First-principles data

B2 ScZn (1 1 0), 4.7 Å film by PBEsol -> work function 3.76 eV
Hf2ZrNbS8 (space group P-3m1), Sb_S (site 1 of 4), 1 in 24 by rVV10 -> density of states within about 0.4 eV of the Fermi level 0.340 states/eV per atom
Ti2Te (1 0 0) (space group C2/m), 14.1 Å film by PBEsol -> density of states within about 0.2 eV of the Fermi level 1.020 states/eV per atom
Mg4IrRhGe2 (11-20) (space group P-6m2), 10.7 Å film by r2SCAN -> surface energy 1.29 J/m2
BaAg3In (space group I4mm), (100) surface, 5.0 Å film by PBEsol -> density of states within about 0.2 eV of the Fermi level 0.498 states/eV per atom
Ti2Pd3Ag (space group P4/mmm) by MACE-MPA-0 (machine-learned potential) -> shear modulus (Hill average) 34.96 GPa, Young's modulus (Hill average) 95.84 GPa, elastic constant C11 161.3 GPa, elastic constant C12 87.76 GPa, elastic constant C13 113.3 GPa, elastic constant C33 167.3 GPa
La9In3O2 (space group P-3m1), Ge_In (site 2 of 2), 1 in 6 by HSE06 -> density of states within about 0.4 eV of the Fermi level 0.680 states/eV per atom
V3W6Cr2, (110) film, about 8 Å thick (on the ordered crystal's own axes) by HISS -> computed band gap 0.00 eV